Formula, Space group, Case, Method, E_f [eV per atom]
MgGa5O8, F-43m, -, r2SCAN meta-GGA, -2.1
Zn2Sn2P2BiSb, P1, -, rMS-RPBEl, 0.0
Sn2Pt2SSe7, Cm, "sheet, 1 layer", rVV10, -0.3
chalcopyrite As₂BeSi, -, -, HSE06 hybrid DFT, -0.3